- reaction Ru(dmbd)(CO)3* → Ru(CH3C(CH)C(CH2)CH3)(CO)3* + H* on Ru(0001) precovered with 7.5 H per nm², 1.59 nm² cell, dmbd: 2,3-dimethylbutadiene: harmonic transition-state theory on r²SCAN+rVV10//rev-vdW-DF2 (remark: the same calculation in rev-vdW-DF2 missed its lab check on clean surfaces' barriers; DFT didn't follow the whole path; may be too fast, as any rise to the separated fragments isn't counted) log10 of the reaction probability per collision from the gas (300 °C, if the layer doesn't block it) 0.0
- decomposition of adsorbed Mo(C₆H₆)₂ to adsorbed Mo(C₆H₆) and adsorbed C₆H₆ on Mo(110) with 11.4 preadsorbed H atoms per nm², slab area 1.75 × 10⁻¹⁴ cm² per cell: harmonic transition-state theory on optB88-vdW//rev-vdW-DF2 (remark: the same calculation in rev-vdW-DF2 missed its lab check on clean surfaces' barriers; any barrier to entering the layer is left out; DFT didn't follow the whole path; may be too fast, as any rise to the separated fragments isn't counted) log10 of the reaction probability per collision from the gas (300 °C, if the layer doesn't block it) -0.2
- reaction Ir(EtCp)(cod)* → Ir(cod)* + (EtCp)* on Ir(111) precovered with 1.2 (EtCp) per nm², 1.61 nm² cell, cod: 1,5-cyclooctadiene: harmonic transition-state theory on r²SCAN+rVV10//rev-vdW-DF2 (remark: the same calculation in rev-vdW-DF2 missed its lab check on clean surfaces' barriers; the barrier may be too high, as the path starts above the reactants' lowest state; any barrier to entering the layer is left out; the saddle is mainly another motion than the bond's breaking; may be too fast, as any rise to the separated fragments isn't counted) log10 of the reaction probability per collision from the gas (300 °C, if the layer doesn't block it) -2.2
- dissociation of SiH₃Cl* into SiH₃* and Cl* on the Si-terminated (112) surface of tetragonal MoSi₂ precovered with 16.9 Si/nm², slab area 1.24 × 10⁻¹⁴ cm² per cell: harmonic transition-state theory on optB88-vdW//rev-vdW-DF2 (remark: the same calculation in rev-vdW-DF2 missed its lab check on clean surfaces' barriers; the layer has a lower arrangement that the search missed; the surface itself rearranges; counts from the reactant's rearranged layer) log10 of the reaction probability per collision from the gas (300 °C) -5.3
- reaction Rh(acac)3* → Rh(acac)2* + acac* on Rh(111) precovered with 2.5 CH3 per nm², 1.57 nm² cell, acac: acetylacetonate: harmonic transition-state theory on RPBE//rev-vdW-DF2 (remark: the layer rearranges into a higher form than its reference, and a lower one may exist; the search may have missed a lower arrangement of the layer; any barrier to entering the layer is left out; DFT didn't follow the whole path; the saddle is mainly another motion than the bond's breaking; may be too fast, as any rise to the separated fragments isn't counted) log10 of the reaction probability per collision from the gas (300 °C, if the layer doesn't block it) -33.1
- I atom transfer from adsorbed SiI₃CH₃ to the Si-terminated TaSi₂(101̄2) surface, leaving SiI₂CH₃*: harmonic transition-state theory on RPBE//rev-vdW-DF2 log10 of the reaction probability per collision from the gas (300 °C) -11.9
- reaction AlH(CH3)2* → Al(CH3)2* + H* on Al-terminated θ-CuAl2(001) precovered with 2.2 acac per nm², 1.83 nm² cell, acac: acetylacetonate: harmonic transition-state theory on rev-vdW-DF2 (remark: this method missed its lab check on clean surfaces' barriers; the layer has a lower arrangement that the search missed; the surface itself rearranges; counts from the reactant's rearranged layer) log10 of the reaction probability per collision from the gas (300 °C, if the layer doesn't block it) 0.0